{"compound": "monoclinic CoNi2Si6", "space_group": "C2/m", "method": "PBEsol", "remark": "doubtful: the k-mesh, or the interpolation on it, may be too coarse", "near-Fermi-level density of states (DOS, window half-width ≈ 0.4 eV) [states/eV per atom]": 0.186}